DFT results

[r2SCAN] Ti5Ta2Mo5 intermetallic in C2/m: density of states at the Fermi level = 1.24 per eV per atom
[r2SCAN] V4AlSn intermetallic in P4/mmm: imaginary part of the dielectric constant due to interband transitions at 0.5 eV = 12, imaginary part of the dielectric constant due to interband transitions at 0.75 eV = 17, imaginary part of the dielectric constant due to interband transitions at 1 eV = 14, imaginary part of the dielectric constant due to interband transitions at 1.25 eV = 15, imaginary part of the dielectric constant due to interband transitions at 1.5 eV = 24, imaginary part of the dielectric constant due to interband transitions at 2 eV = 24